We ran Boltzmann equation in PET-MAD, on a structure that the potential relaxed and DFT didn't on TiPN3 in C2/c (temperature: 300, grain: 20) and found that its average κL at 300 K (MLIP, BTE) is 17.66 W m⁻¹ K⁻¹, its lattice contribution to the thermal conductivity at 300 K, maximum over all directions (Boltzmann transport, machine-learnt potential) is 20.94 W m⁻¹ K⁻¹, its lowest directional lattice thermal conductivity at 300 K from the Boltzmann transport equation with a machine-learning interatomic potential is 13.91 W m⁻¹ K⁻¹, its lattice thermal conductivity anisotropy ratio κ_max/κ_min at 300 K (BTE, machine-learned potential) is 1.51, its orientation-averaged phonon thermal conductivity at 300 K excluding phonon-isotope scattering (BTE with MLIP force constants) is 17.76 W m⁻¹ K⁻¹ and its average fractional linewidth Γ/ω at T = 300 K from the phonon BTE with an ML potential is 1.1 %.

When NbLaO4 in I41/amd (temperature: 300) is calculated with Boltzmann equation in PET-MAD, on a structure that the potential relaxed and DFT didn't, the average κL at 300 K (MLIP, BTE) is 5.02 W m⁻¹ K⁻¹, the lattice contribution to the thermal conductivity at 300 K, maximum over all directions (Boltzmann transport, machine-learnt potential) is 6.80 W m⁻¹ K⁻¹, the lowest directional lattice thermal conductivity at 300 K from the Boltzmann transport equation with a machine-learning interatomic potential is 4.13 W m⁻¹ K⁻¹, the lattice thermal conductivity anisotropy ratio κ_max/κ_min at 300 K (BTE, machine-learned potential) is 1.65, the orientation-averaged phonon thermal conductivity at 300 K excluding phonon-isotope scattering (BTE with MLIP force constants) is 5.03 W m⁻¹ K⁻¹ and the average fractional linewidth Γ/ω at T = 300 K from the phonon BTE with an ML potential is 2.9 %.

When ordered CuGa0.5Al0.5S2 in I-4 (temperature: 300) is calculated with Boltzmann equation in PET-MAD (on a structure that the potential relaxed and DFT didn't), the average κL at 300 K (MLIP, BTE) is 5.40 W m⁻¹ K⁻¹, the lattice contribution to the thermal conductivity at 300 K, maximum over all directions (Boltzmann transport, machine-learnt potential) is 5.50 W m⁻¹ K⁻¹, the lowest directional lattice thermal conductivity at 300 K from the Boltzmann transport equation with a machine-learning interatomic potential is 5.20 W m⁻¹ K⁻¹, the lattice thermal conductivity anisotropy ratio κ_max/κ_min at 300 K (BTE, machine-learned potential) is 1.06, the orientation-averaged phonon thermal conductivity at 300 K excluding phonon-isotope scattering (BTE with MLIP force constants) is 5.50 W m⁻¹ K⁻¹ and the average fractional linewidth Γ/ω at T = 300 K from the phonon BTE with an ML potential is 3.5 %.

When Ca5Na2I12 in P-1 (temperature: 300) is calculated with Boltzmann equation in PET-MAD, on a structure that the potential relaxed and DFT didn't, the average κL at 300 K (MLIP, BTE) is 0.43 W m⁻¹ K⁻¹, the lattice contribution to the thermal conductivity at 300 K, maximum over all directions (Boltzmann transport, machine-learnt potential) is 0.59 W m⁻¹ K⁻¹, the lowest directional lattice thermal conductivity at 300 K from the Boltzmann transport equation with a machine-learning interatomic potential is 0.21 W m⁻¹ K⁻¹, the lattice thermal conductivity anisotropy ratio κ_max/κ_min at 300 K (BTE, machine-learned potential) is 2.78, the orientation-averaged phonon thermal conductivity at 300 K excluding phonon-isotope scattering (BTE with MLIP force constants) is 0.43 W m⁻¹ K⁻¹ and the average fractional linewidth Γ/ω at T = 300 K from the phonon BTE with an ML potential is 5.0 %.

When CeTh2O4Se2 in I4mm (temperature: 300) is calculated with Boltzmann equation in PET-OMat (on a structure that the potential relaxed and DFT didn't), the average κL at 300 K (MLIP, BTE) is 4.80 W m⁻¹ K⁻¹, the lattice contribution to the thermal conductivity at 300 K, maximum over all directions (Boltzmann transport, machine-learnt potential) is 6.20 W m⁻¹ K⁻¹, the lowest directional lattice thermal conductivity at 300 K from the Boltzmann transport equation with a machine-learning interatomic potential is 2.10 W m⁻¹ K⁻¹, the lattice thermal conductivity anisotropy ratio κ_max/κ_min at 300 K (BTE, machine-learned potential) is 3.00, the orientation-averaged phonon thermal conductivity at 300 K excluding phonon-isotope scattering (BTE with MLIP force constants) is 4.90 W m⁻¹ K⁻¹ and the average fractional linewidth Γ/ω at T = 300 K from the phonon BTE with an ML potential is 2.4 %.

We ran Boltzmann equation in PET-MAD, on a structure that the potential relaxed and DFT didn't on half-Heusler SnPtTi (temperature: 300) and found that its average κL at 300 K (MLIP, BTE) is 13.17 W m⁻¹ K⁻¹, its lattice contribution to the thermal conductivity at 300 K, maximum over all directions (Boltzmann transport, machine-learnt potential) is 13.17 W m⁻¹ K⁻¹, its lowest directional lattice thermal conductivity at 300 K from the Boltzmann transport equation with a machine-learning interatomic potential is 13.17 W m⁻¹ K⁻¹, its lattice thermal conductivity anisotropy ratio κ_max/κ_min at 300 K (BTE, machine-learned potential) is 1.00, its orientation-averaged phonon thermal conductivity at 300 K excluding phonon-isotope scattering (BTE with MLIP force constants) is 13.50 W m⁻¹ K⁻¹ and its average fractional linewidth Γ/ω at T = 300 K from the phonon BTE with an ML potential is 0.6 %.

When ScSbS3 in Pnma (temperature: 300) is calculated with Boltzmann equation in PET-MAD, on a structure that the potential relaxed and DFT didn't, the average κL at 300 K (MLIP, BTE) is 2.05 W m⁻¹ K⁻¹, the lattice contribution to the thermal conductivity at 300 K, maximum over all directions (Boltzmann transport, machine-learnt potential) is 2.25 W m⁻¹ K⁻¹, the lowest directional lattice thermal conductivity at 300 K from the Boltzmann transport equation with a machine-learning interatomic potential is 1.93 W m⁻¹ K⁻¹, the lattice thermal conductivity anisotropy ratio κ_max/κ_min at 300 K (BTE, machine-learned potential) is 1.16, the orientation-averaged phonon thermal conductivity at 300 K excluding phonon-isotope scattering (BTE with MLIP force constants) is 2.06 W m⁻¹ K⁻¹ and the average fractional linewidth Γ/ω at T = 300 K from the phonon BTE with an ML potential is 2.8 %.

When In2CdS4 in Fd-3m (temperature: 300) is calculated with Boltzmann equation in PET-MAD, on a structure that the potential relaxed and DFT didn't, the average κL at 300 K (MLIP, BTE) is 4.40 W m⁻¹ K⁻¹, the lattice contribution to the thermal conductivity at 300 K, maximum over all directions (Boltzmann transport, machine-learnt potential) is 4.40 W m⁻¹ K⁻¹, the lowest directional lattice thermal conductivity at 300 K from the Boltzmann transport equation with a machine-learning interatomic potential is 4.40 W m⁻¹ K⁻¹, the lattice thermal conductivity anisotropy ratio κ_max/κ_min at 300 K (BTE, machine-learned potential) is 1.00, the orientation-averaged phonon thermal conductivity at 300 K excluding phonon-isotope scattering (BTE with MLIP force constants) is 4.42 W m⁻¹ K⁻¹ and the average fractional linewidth Γ/ω at T = 300 K from the phonon BTE with an ML potential is 2.4 %.